Simulation summary

| Compound | Symmetry | Theory | Volume [Å³ per atom] |
|---|---|---|---|
| TaAlPt4 | F-43m | HISS | 16.1 |